Compound; Space group; Case; Method; Remark; Result; experimental value
RbAuCdS2; Pcca, #54; -; DFT-HSE06; -; "calculated largest spacing between adjacent energy levels near the Fermi level 2.962 eV; calculated HOMO-LUMO gap 2.962 eV"; RbAuCdS2 (orthorhombic): band gap 2.81 eV
VMo3; Immm; (010) surface, 6.5 Å film; DFT-PBEsol; -; electron work function 4.85 eV; -
β-TaNO; P2_1/c, #14; point defect Lu_{Ta}, 25% Lu substitution; vdW-DF-C09; doubtful; "M_tot per cell 0.383 μ_B; maximum local spin moment 0.146 μ_B"; -
Ca2CoNi3P4; P-4m2, #115; neutral point defect V_{Ca}, 40-atom supercell; PBEsol+DMFT; -; "largest long-lived d-shell local moment in the paramagnetic state 0.450 μ_B; largest instantaneous d-shell magnetic moment 1.482 μ_B"; -
Ge4SSe3; P2_1, #4; point defect P_{S}, sublattice concentration 1/4; rVV10; -; ΔE_sub 1.71 eV; -
HfTiTe3; P2_1/m, #11; -; DFT-r2SCAN; -; mean Hf–neighbor distance (6 nearest neighbors) 2.905 Å; -
(0 1 0)-oriented Cd2SeTe surface; Pmn2_1, #31; 8.9 Å thin film; HSE06@PBE; -; E_vac − E_VBM 5.93 eV; -
(1 1 0)-oriented Cs2ThH2S4 surface; P-1, #2; 6.5 Å thin film; r2SCAN+SOC; doubtful: it includes the strain energy of another functional's geometry; surface energy 0.35 J m-2; -
(1 0 0)-oriented TiS surface; I4_1md, #109; 11.2 Å thin film; SevenNet-0 (machine-learned potential); -; surface energy 1.14 J m-2; -
Sc3InS6; R3, #146; point defect As_{S} (site 2 of 2), sublattice concentration 1/24; DFT-HSE06; -; "cell parameter a 6.507 Å; c-axis length 17.58 Å; average distance from the dopant site to its 4 nearest neighbors 2.713 Å; volumetric strain based on volume per atom 0.831 %"; -
Ga7AlAs8; Cm, #8; neutral point defect As_{Ga} (site 3 of 7), 48-atom supercell, referenced to the pure elements; PET-OMat-S (machine-learned potential); -; formation energy E_f 1.88 eV; -
Ga3Al4As7; Imm2, #44; neutral point defect As_{Al} (site 1 of 2), 28-atom supercell, referenced to the pure elements; DFT-r2SCAN; -; formation energy E_f 2.72 eV; -
Tl2Cu2GeTe4; Fmm2, #42; -; DFT-PBEsol; -; V/N 26.3 A^3/atom; -
TiAu9; C2/m, #12; neutral point defect Ti_{Au} (site 2 of 5), 30-atom supercell; DFT-r2SCAN; -; electronic density of states near the Fermi level (within about 0.4 eV) 0.450 states/eV per atom; -
La2RuCo3; P63/mmc; Ir substituting for Ru, 1 in 6; PET-OMat-S (machine-learned potential); -; ΔE_sub -0.98 eV; -
ZrNi2Ga; -; (110)-oriented film, approximately 8 Å thick, with In on the outermost Ga sites; MVS; -; electron work function 3.93 eV; -
Co5InAl4; P4/mmm; (110) surface, 8.0 Å film; DFT-PBEsol; -; electron work function 4.84 eV; -
In4Ga3As2Sb5; P1, #1; neutral point defect In_{As} (next to 4 Ga and 2 In), 28-atom supercell; DFT (LDA); -; electronic density of states near the Fermi level (within about 0.4 eV) 0.471 states/eV per atom; -
KFeTi2O6; C2/c, #15; point defect N_{O} (site 3 of 3), sublattice concentration 1/24; r2SCAN+rVV10; not the ground state; "M_tot per cell 19 μ_B; maximum local spin moment 3.798 μ_B"; -
RbVBr3; -; (10-10) film, about 13 Å thick, with Cs for the outermost Rb; BEEF-vdW; -; net spin moment 0.60 Bohr magnetons per atom; -
Pb3Sn3S4Se2; P-1, #2; -; DFT-HSE06; -; "calculated largest spacing between adjacent energy levels near the Fermi level 0.220 eV; calculated HOMO-LUMO gap 0.220 eV"; -
KCuH2; I-42d; neutral H vacancy, 32-atom cell, from the pure elements; WC; doubtful: it includes the strain energy of another functional's geometry; formation energy E_f 1.45 eV; -
Zr3GeO8; I-42m, #121; point defect Co_{Ge}, sublattice concentration 1/4; AM05; doubtful: it includes the strain energy of another functional's geometry; ΔE_sub 3.87 eV; -
K2TaSnO6; Fm-3m, #225; neutral point defect V_{K}, 30-atom supercell; DFT-HSE06; -; electronic density of states near the Fermi level (within about 0.4 eV) 0.462 states/eV per atom; -